## Au9In2Sr3 (Immm)
r²SCAN results
(ρλ)_max (worst transport axis): 27.4 ×10⁻¹⁶ Ω m²

## CuLa3Zn3 (Imm2)
r²SCAN results
interband ε2 at 0.5 eV: 91
interband ε2 at 0.75 eV: 60
interband ε2 at 1 eV: 52
interband ε2 at 1.25 eV: 36
interband ε2 at 1.5 eV: 29
interband ε2 at 2 eV: 15